Computed values

Formula & Space group & System & Functional & Result & expt. \\
\hline
SrSmIr & Cmcm, orthorhombic & - & DFT-r2SCAN & volume 32 Å³ per atom & - \\
Ba$_{3}$Mn$_{2}$Ni$_{4}$As$_{6}$ & I4mm, tetragonal & - & DFT-r2SCAN & density 6.47 g/cm³; energy above competing phases 73 meV/atom; cohesive energy 3.98 eV/atom; states at Fermi level 0.42 per eV per atom & - \\
ThCoAl & P$\bar{6}$2m, hexagonal & - & DFT-r2SCAN & bulk modulus 113 GPa & - \\
monoclinic sodium nickelate & - & - & r2SCAN+rVV10 & density 4.89 g/cm³; energy above competing phases -41 meV/atom; cohesive energy 4.38 eV/atom & density = 4.72 g/cm³ (monoclinic low-temperature form) \\
LiTmAg3Al & R3m & - & DFT-r2SCAN & volume 19 Å³ per atom & - \\
KInP$_{2}$ & C222$_{1}$, orthorhombic & - & r2SCAN+rVV10 & net moment 0.0 μB per atom & - \\
Ti$_{2}$V$_{3}$N$_{2}$H$_{4}$ & I4/mmm, tetragonal & - & DFT-PBE & density 5.12 g/cm³; energy above competing phases 36 meV/atom; cohesive energy 4.95 eV/atom; states at Fermi level 0.43 per eV per atom & - \\
NaZnAs & P4/nmm, tetragonal & - & r2SCANh & calculated least direct gap 1.45 eV; density 4.49 g/cm³; energy above competing phases -97 meV/atom & - \\
α-RbCrCl$_{3}$ & - & - & DFT-PBE & net moment 0.0 μB per atom & - \\
PdAuSn$_{8}$ & C222, orthorhombic & compare: mixture & RPBE against the same mixture & energy in RPBE above the mixture of its competing phases 16 meV per atom & - \\
NaB3O5 & C2221 & - & r2SCAN+rVV10 & net moment 0.0 μB per atom & - \\
La4Y2O9 & C2/m & - & DFT-PBE & density 6.03 g/cm³; energy above competing phases 35 meV/atom; cohesive energy 7.00 eV/atom & - \\